Calculated properties

With RPBE, we obtain for ZrN (zirconium(III) nitride) (Fm-3m) (under [100] uniaxial compressive stress) (remark: past the first instability in r2SCAN) a true compressive stress (at 24% compressive strain) of 312.7 GPa and a true compressive stress (at 24.5% compressive strain) of 304.1 GPa.
With r2SCAN + harmonic transition-state theory, we obtain for interstitial N diffusion in Al3Ni2 (P-3m1) (along [001], the slowest diffusion direction) (remark: not checked against measurements; the lowest interstitial has a host atom off its site, which may take a high barrier to reach; in the undisturbed crystal it would dissolve less, bind to vacancies more strongly and perhaps move faster; the barrier within one plane is at rougher settings; one hop wasn't confirmed by a DFT saddle, so a barrier may be higher; reaching this path from the most stable site may cost more) a log10 of the diffusivity in m²/s (100 °C) of -34.0, a log10 of the diffusivity in m²/s (400 °C) of -21.7, a log10 of the diffusivity in m²/s (800 °C) of -16.0, an activation energy of diffusion (Arrhenius slope at 400 °C) of 2.03 eV and a log10 of the diffusion prefactor D0 in m²/s (400 °C) of -6.5.
With transition-state theory on ωB97M-V//r2SCAN+rVV10, we obtain for the reaction H2O(g) + CH3* → OH* + CH4(g) (exchange with a surface group; the molecule's H atom bonds to the surface group's C atom, and the rest of the molecule stays on the surface) at a surface Ga atom on H-terminated GaN(0001) apart from the reaction site (three-quarters of the surface atoms H-terminated, an adjacent Ga among them, A = 1.05 nm² per cell) (remark: not checked against measurements) a log10 of the rate of crossing the barrier in s⁻¹ (from the gas at 1 Torr, per free site, 700 °C) of 4.1, a log10 of the rate of crossing the barrier in s⁻¹ (from the gas at 1 Torr, per free site, 900 °C) of 3.8, a log10 of the rate of crossing the barrier in s⁻¹ (from the gas at 1 Torr, per free site, 1100 °C) of 3.6, a log10 of the rate constant of crossing the barrier in s⁻¹ (from the adsorbed state, 700 °C) of 8.1, a log10 of the rate constant of crossing the barrier in s⁻¹ (from the adsorbed state, 900 °C) of 8.9 and a log10 of the rate constant of crossing the barrier in s⁻¹ (from the adsorbed state, 1100 °C) of 9.5.
With PBEsol on HSE06 geometries, we obtain for Pt at the Al position in AlN (aluminium nitride) (charge 0, spin 3/2, about C3v symmetry, nucleus: Pt with 4 N at 2.09 to 2.10 Å, part of the defect and with the most spin) (remark: transition-metal guests' couplings missed their lab check; the orbital term is left out, and may be large) an axial ¹⁹⁵Pt hyperfine coupling b (A∥ = a + 2b) of -5.24 MHz.
With HSE06, we obtain for C at the N position adjacent to C at the N position in hexagonal boron nitride (at the measured lattice, charge -1, spin 1/2, about C2v symmetry, nucleus: N with 3 B at 1.41 to 1.45 Å, 2.58 Å from the atom with the most spin) a principal ¹⁴N hyperfine value (smallest in size) of -0.71 MHz, a principal ¹⁴N hyperfine value (middle in size) of -0.97 MHz, a principal ¹⁴N hyperfine value (largest in size) of -1.73 MHz and a core-polarization part of the isotropic ¹⁴N hyperfine coupling of 0.34 MHz.
Calculations on the band of the Si-O stretch of OH bonded to Si (3 modes per cell) at the reacting site before the step O-H* + Si(nPr)(OMe)3 → O-Si(nPr)(OMe)2* + MeOH on a-SiO2 (4.1 OH/nm²) (computational cell 1.5 nm² in area) with rev-vdW-DF2 (remark: not checked against measurements; one small patch, and a learned potential made the glass; less sure, as it couples to atoms that were held) yield an infrared intensity (per cell, field normal to the surface) of 98 km/mol.
With HSE06 on r2SCAN geometries, we obtain for a Ga atom (bonded to 4 O at 1.84 to 1.90 Å) in amorphous InGaZnO_x (In/Ga/Zn molar ratio 1/4/1) (defect-free, melt-quenched sample 3) (remark: such values missed their lab check; a learned potential made the glass) a quadrupole coupling C_Q of ⁷¹Ga of 16.7 MHz.
With ωB97X-D3(BJ), we obtain for the gas-phase ligand exchange RuOF4 + SiH2Cl2 → RuOClF3 + SiH2ClF a Ru-F distance (reacting bond in the first reactant) of 1.83 Å, a Ru-F Mayer bond order (reacting bond in the first reactant) of 0.83, a Hirshfeld charge on the Ru in the first reactant of 1.00 e, a Si-Cl distance (reacting bond in the second reactant) of 2.04 Å, a Si-Cl Mayer bond order (reacting bond in the second reactant) of 1.18 and a Hirshfeld charge on the Si in the second reactant of 0.35 e.
With DD-PBE0 on HSE06 geometries, we obtain for Y at the Sn position in rutile tin(IV) oxide (charge +1, spin 1, about C2v symmetry, nucleus: Sn with 6 O at 2.04 to 2.09 Å, 3.66 Å from the atom with the most spin, mean of 4 alike) a net spin on the atom (in its Voronoi cell) of 0.000 electrons.
With ωB97M-V//ωB97X-D3(BJ), we obtain for the product complex of the gas-phase reaction MoOCl4 + Si(OH)3(Si(OH)3) → MoO(Si(OH)3)Cl3 + SiCl(OH)3 (singlet; second reactant: a molecular model of an oxygen vacancy, which is an Si-Si bond; surface modeled: silica) (remark: not checked against measurements) an enthalpy at 298 K relative to the separated reactants of -180.7 kJ/mol.
With r2SCAN molecular dynamics, we obtain for the recoil ejection of F from the surface of initially bare W(110), then modified (added F: 28.3 per nm²) (kick along the outward normal to the F atom, which has 1 F-W bond to the surface and is outermost, 0.85 nm² cell at 0 K, one trajectory after a recoil of 6.796 eV) a magnetic moment within the F's atomic spheres (at 6.84 fs) of 0.00 μB, a magnetic moment within the F's atomic spheres (at 15.42 fs) of 0.10 μB, a magnetic moment within the F's atomic spheres (at 26.8 fs) of 0.35 μB, a magnetic moment within the F's atomic spheres (at 38.49 fs) of 0.46 μB and a magnetic moment within the F's atomic spheres (at 54.56 fs) of 0.53 μB.
Calculations on CH3CH2OH adsorbed on Ru(0001) precovered with 1.3 dmbd per nm² (1.59 nm² cell, dmbd: 2,3-dimethylbutadiene) with rev-vdW-DF2 yield a shortest bond from adsorbate O to surface Ru of 2.34 Å, a longest C-H bond length within the adsorbate of 1.11 Å, a C-C bond length within the adsorbate of 1.51 Å, a C-O bond length within the adsorbate of 1.46 Å and a O-H bond length within the adsorbate of 0.99 Å.
With r2SCAN+rVV10, we obtain for Ge:Hf0.75Zr0.25O2 in the antipolar Pbca phase, 6.25 cation% Ge (0 GPa, Hf23Zr7Ge2O64 quasirandom supercell, single configuration) a mean Bader charge of Ge of 2.49 e, a mean Bader charge of Hf of 2.73 e, a mean Bader charge of Zr of 2.69 e and a mean Bader charge of O of -1.35 e.
With DD-r2SCAN, we obtain for a vacant Si site adjacent to Sb at the Si position in zincblende Si0.5Ge0.5 (F-43m) (chemically ordered alloy, total spin moment of 0 μ_B in the +1 charge state and 1 μ_B in the 0 charge state) (remark: the same atoms are lower as another defect; the spin is unsure; such values missed their lab check) an emission width at 0 K (electron capture at charge +1) of 0.09 eV and an emission width at 0 K (hole capture at charge 0) of 0.07 eV.
With harmonic transition-state theory on RPBE//rev-vdW-DF2, we obtain for the reaction MoCp(CO)(NO)* → MoCp(NO)* + CO* on Mo(111) (remark: further bonds break past the saddle) a log10 of the backward rate constant in s⁻¹ (300 °C, per site at unit coverages) of 10.0.
With LDA + Kubo-Greenwood on PBEsol geometries, we obtain for randomly placed Rh atoms on Ti sites in TiSi2 (Fddd) (2.9 per 100 lattice sites, or 9% of the Ti sites, atoms at rest, averaged over directions) a residual resistivity of 116 μΩ cm and a residual resistivity per defect concentration of 41 μΩ cm per % of sites.